Simulation summary

The etch step (*N)2(*NH)SiH + HF(g) + HF(g) → (*N)(*NH)SiHF + *NH + HF(g) (HF breaking the Si-N back bond (to *N), with a second HF as the proton's relay) on β-Si<sub>3</sub>N<sub>4</sub>(0001) at 6.0 Si-H/nm² plus 6.0 NH/nm² (simulation cell of 1.50 nm²) was studied in r²SCAN+rVV10 (remark: not checked against measurements), where its co-adsorption energy of both molecules before reaction (negative if bound) equals -1.05 eV, its reaction energy (from the separated reactants to the separated products) equals -0.09 eV, its reaction energy (from the separated reactants to the separated products, at the best site found) equals -0.52 eV and its reaction energy (from the separated reactants to the adsorbed products, before desorption) equals -0.49 eV.